Relaxed structures from a DFT study of the step MoCl5 → MoCl4* + Cl* on bare monoclinic HfO2(-111)

They can include metastable forms, forms that only their symmetry keeps from distorting, and reference structures, such as a clean host or a free molecule. Many lattices were held, and may come from another functional. Learned potentials proposed many of the starting structures, and made any amorphous part.

A slab (5 Cl, 36 Hf, 1 Mo and 72 O atoms, net moment 1 μB), relaxed in r2SCAN+rVV10 with the first 36 atoms held:
114
Lattice="11.8704 0 0 -4.9449 11.0328 0 0 0 22" pbc="T T F"
O 7.925 3.174 4.75
O 2.319 6.852 4.75
O -3.286 10.529 4.75
O 10.59 0.415 5.198
O 4.985 4.093 5.198
O -0.62 7.771 5.198
O 4.385 0.5 5.303
O -1.22 4.177 5.303
O 5.045 7.855 5.303
O 8.164 0.628 5.699
Hf 9.442 2.306 5.654
O 2.559 4.306 5.699
Hf 3.837 5.984 5.654
O -3.046 7.983 5.699
Hf -1.768 9.662 5.654
O 1.771 1.988 5.886
Hf 3.791 2.556 5.91
O 8.036 5.665 5.886
Hf -1.815 6.234 5.91
O 2.431 9.343 5.886
Hf 4.451 9.911 5.91
Hf 6.25 0.095 6.195
Hf 0.579 0.316 6.175
Hf 0.645 3.773 6.195
Hf 6.844 3.994 6.175
Hf 6.91 7.45 6.195
Hf 1.239 7.671 6.175
O 5.826 2.099 6.693
O 0.221 5.776 6.693
O 6.486 9.454 6.693
O -0.571 2.208 6.904
O 5.695 5.886 6.904
O 0.089 9.564 6.904
O 8.513 3.061 7.242
O 2.908 6.738 7.242
O -2.697 10.416 7.242
O 3.729 2.857 7.877
O -1.867 6.572 7.877
O 4.39 10.245 7.881
O 1.029 3.865 8.243
O 6.63 0.173 8.257
O 7.291 7.534 8.252
O 0.226 0.261 8.475
O 6.49 3.938 8.476
O 0.887 7.627 8.481
Hf 5.504 2.023 8.787
Hf -0.123 5.703 8.778
Hf 6.133 9.388 8.786
O -1.399 4.114 8.936
O 4.23 0.418 9.027
Hf -0.279 2.25 9.006
Hf 5.985 5.916 9.04
O 4.887 7.775 8.974
Hf 0.354 9.606 9.066
Hf 2.944 7.179 9.208
Hf -2.68 10.882 9.245
O 9.655 1.684 9.314
Hf 8.526 3.526 9.258
O 4.027 5.35 9.277
O -1.578 9.026 9.315
Hf 8.388 0.12 9.499
Hf 2.765 3.756 9.474
Hf -2.845 7.422 9.483
O 1.766 1.825 9.775
O 8.024 5.507 9.777
O 2.433 9.182 9.758
O 7.227 1.917 10.032
O 1.625 5.621 10.02
O -3.982 9.277 10.021
O 4.528 2.94 10.351
O -1.088 6.572 10.377
O 5.171 10.257 10.381
O -0.227 2.798 10.98
O 5.966 6.272 11.08
O 0.396 9.914 11.172
O 8.764 3.568 11.385
O 3.246 7.273 11.358
O -2.378 10.914 11.392
O 2.412 3.698 11.533
O -3.227 7.305 11.55
O 3.057 11.007 11.574
Hf 2.151 9.024 11.841
Hf 1.377 1.819 12.055
Hf 7.684 5.397 12.076
Hf 2.015 5.677 12.08
Hf -3.625 9.3 12.069
Hf 7.591 1.949 12.184
O 0.253 0.094 12.3
Hf 4.468 3.216 12.32
Hf -1.137 6.9 12.344
O 5.609 1.339 12.396
O 0.911 7.487 12.4
Hf 5.195 10.652 12.38
O 6.48 3.711 12.475
O 6.332 8.78 12.541
Hf -1.193 3.498 12.577
O 0.122 5.167 12.569
O 9.634 1.61 12.73
Hf 5.116 7.071 12.735
Hf -0.739 10.91 12.673
O -1.728 8.867 12.845
O 3.897 5.222 12.904
O 3.219 1.752 12.978
O -2.316 5.351 13.039
O 3.89 9.116 13.039
O 0.313 2.613 13.487
O 6.65 6.23 13.553
O 1.554 9.652 13.876
Cl 7.527 1.197 14.731
Mo 3.001 9.728 14.851
Cl 5.296 10.485 15.107
Cl -0.932 10.771 15.059
Cl 3.539 7.415 15.181
Cl 2.453 9.915 17.028

A slab (5 Cl, 36 Hf, 1 Mo and 72 O atoms, net moment 1 μB), relaxed in rev-vdW-DF2 with the first 36 atoms held:
114
Lattice="11.8704 0 0 -4.9449 11.0328 0 0 0 22" pbc="T T F"
O 7.925 3.174 4.75
O 2.319 6.852 4.75
O -3.286 10.529 4.75
O 10.59 0.415 5.198
O 4.985 4.093 5.198
O -0.62 7.771 5.198
O 4.385 0.5 5.303
O -1.22 4.177 5.303
O 5.045 7.855 5.303
O 8.164 0.628 5.699
Hf 9.442 2.306 5.654
O 2.559 4.306 5.699
Hf 3.837 5.984 5.654
O -3.046 7.983 5.699
Hf -1.768 9.662 5.654
O 1.771 1.988 5.886
Hf 3.791 2.556 5.91
O 8.036 5.665 5.886
Hf -1.815 6.234 5.91
O 2.431 9.343 5.886
Hf 4.451 9.911 5.91
Hf 6.25 0.095 6.195
Hf 0.579 0.316 6.175
Hf 0.645 3.773 6.195
Hf 6.844 3.994 6.175
Hf 6.91 7.45 6.195
Hf 1.239 7.671 6.175
O 5.826 2.099 6.693
O 0.221 5.776 6.693
O 6.486 9.454 6.693
O -0.571 2.208 6.904
O 5.695 5.886 6.904
O 0.089 9.564 6.904
O 8.513 3.061 7.242
O 2.908 6.738 7.242
O -2.697 10.416 7.242
O 3.725 2.857 7.89
O -1.872 6.571 7.89
O 4.386 10.246 7.894
O 6.634 0.175 8.268
O 1.032 3.868 8.254
O 7.294 7.537 8.264
O 0.225 0.258 8.492
O 6.489 3.935 8.493
O 0.885 7.623 8.497
Hf 5.503 2.02 8.8
Hf -0.126 5.701 8.792
Hf 6.131 9.388 8.801
O 4.224 0.417 9.042
Hf -0.277 2.253 9.027
O -1.405 4.111 8.954
O 4.881 7.773 8.992
Hf 5.986 5.919 9.063
Hf 0.356 9.608 9.087
Hf 2.935 7.173 9.226
O 9.654 1.679 9.335
Hf 8.518 3.518 9.28
O 4.026 5.344 9.296
O -1.58 9.021 9.332
Hf -2.685 10.874 9.265
Hf 8.387 0.113 9.53
Hf 2.764 3.749 9.505
Hf -2.847 7.416 9.514
O 1.762 1.822 9.803
O 8.019 5.504 9.806
O 2.43 9.18 9.786
O 7.219 1.908 10.069
O 1.617 5.611 10.055
O -3.989 9.269 10.059
O 4.531 2.93 10.387
O -1.085 6.564 10.414
O 5.173 10.247 10.417
O -0.235 2.794 11.019
O 5.957 6.271 11.12
O 0.383 9.907 11.2
O 8.764 3.564 11.419
O 3.244 7.268 11.386
O -2.374 10.912 11.43
O 2.414 3.688 11.575
O -3.228 7.297 11.593
O 3.059 10.998 11.62
Hf 2.141 9.02 11.883
Hf 1.374 1.81 12.101
Hf 7.677 5.392 12.125
Hf 2.013 5.673 12.126
Hf -3.628 9.297 12.116
Hf 7.592 1.944 12.238
O 0.246 0.089 12.349
Hf 4.463 3.204 12.368
Hf -1.143 6.89 12.394
Hf 5.182 10.635 12.431
O 5.608 1.327 12.453
O 6.476 3.706 12.533
O 0.907 7.484 12.466
Hf -1.197 3.489 12.633
O 0.119 5.158 12.626
O 6.328 8.774 12.607
Hf -0.741 10.895 12.744
O 9.629 1.602 12.796
Hf 5.105 7.062 12.792
O -1.733 8.862 12.911
O 3.213 1.741 13.049
O 3.886 5.218 12.972
O -2.324 5.342 13.107
O 3.878 9.092 13.101
O 0.315 2.602 13.547
O 6.646 6.221 13.615
O 1.527 9.685 13.911
Cl 7.522 1.217 14.799
Mo 2.979 9.743 14.91
Cl -0.957 10.758 15.137
Cl 5.277 10.481 15.177
Cl 3.503 7.43 15.269
Cl 2.384 9.934 17.079

A slab (5 Cl, 36 Hf, 1 Mo and 72 O atoms, net moment 1 μB), relaxed in PBEsol with the first 36 atoms held:
114
Lattice="11.8704 0 0 -4.9449 11.0328 0 0 0 22" pbc="T T F"
O 7.925 3.174 4.75
O 2.319 6.852 4.75
O -3.286 10.529 4.75
O 10.59 0.415 5.198
O 4.985 4.093 5.198
O -0.62 7.771 5.198
O 4.385 0.5 5.303
O -1.22 4.177 5.303
O 5.045 7.855 5.303
O 8.164 0.628 5.699
Hf 9.442 2.306 5.654
O 2.559 4.306 5.699
Hf 3.837 5.984 5.654
O -3.046 7.983 5.699
Hf -1.768 9.662 5.654
O 1.771 1.988 5.886
Hf 3.791 2.556 5.91
O 8.036 5.665 5.886
Hf -1.815 6.234 5.91
O 2.431 9.343 5.886
Hf 4.451 9.911 5.91
Hf 6.25 0.095 6.195
Hf 0.579 0.316 6.175
Hf 0.645 3.773 6.195
Hf 6.844 3.994 6.175
Hf 6.91 7.45 6.195
Hf 1.239 7.671 6.175
O 5.826 2.099 6.693
O 0.221 5.776 6.693
O 6.486 9.454 6.693
O -0.571 2.208 6.904
O 5.695 5.886 6.904
O 0.089 9.564 6.904
O 8.513 3.061 7.242
O 2.908 6.738 7.242
O -2.697 10.416 7.242
O 3.729 2.855 7.878
O -1.868 6.569 7.877
O 4.388 10.243 7.882
O 1.027 3.868 8.241
O 6.629 0.175 8.257
O 7.288 7.535 8.251
O 0.228 0.259 8.472
O 6.492 3.936 8.475
O 0.888 7.626 8.479
Hf 5.503 2.018 8.782
Hf -0.127 5.699 8.772
Hf 6.129 9.385 8.782
O -1.403 4.111 8.936
O 4.226 0.417 9.026
Hf -0.277 2.252 9.004
Hf 5.986 5.919 9.04
O 4.883 7.773 8.973
Hf 0.357 9.61 9.069
Hf 2.937 7.178 9.21
Hf -2.685 10.879 9.244
O 9.656 1.684 9.316
Hf 8.52 3.521 9.26
O 4.027 5.35 9.279
O -1.578 9.028 9.318
Hf 8.39 0.12 9.507
Hf 2.766 3.758 9.478
Hf -2.845 7.425 9.488
O 1.76 1.827 9.775
O 8.02 5.506 9.78
O 2.428 9.183 9.761
O 7.226 1.911 10.037
O 1.624 5.615 10.02
O -3.983 9.274 10.021
O 4.527 2.937 10.349
O -1.09 6.572 10.373
O 5.171 10.257 10.38
O -0.227 2.806 10.979
O 5.965 6.279 11.08
O 0.396 9.922 11.175
O 8.76 3.565 11.388
O 3.24 7.272 11.357
O -2.388 10.92 11.392
O 2.414 3.696 11.536
O -3.227 7.304 11.551
O 3.061 11.003 11.581
Hf 2.147 9.02 11.849
Hf 1.372 1.816 12.05
Hf 7.681 5.393 12.072
Hf 2.016 5.679 12.078
Hf -3.627 9.303 12.066
Hf 7.594 1.948 12.192
O 0.247 0.095 12.299
Hf 4.466 3.212 12.317
Hf -1.143 6.899 12.339
O 5.608 1.344 12.411
O 0.905 7.486 12.399
Hf 5.188 10.649 12.386
O 6.478 3.709 12.478
Hf -1.191 3.5 12.576
O 0.121 5.171 12.581
O 6.336 8.782 12.56
O 9.632 1.613 12.74
Hf 5.118 7.068 12.74
Hf -0.745 10.913 12.674
O -1.733 8.871 12.843
O 3.893 5.225 12.908
O 3.215 1.75 12.981
O -2.317 5.351 13.034
O 3.898 9.098 13.037
O 0.31 2.609 13.484
O 6.65 6.22 13.554
O 1.567 9.633 13.885
Cl 7.537 1.162 14.726
Mo 3.031 9.727 14.842
Cl -0.909 10.76 15.048
Cl 5.302 10.5 15.09
Cl 3.607 7.443 15.201
Cl 2.498 9.907 17.017
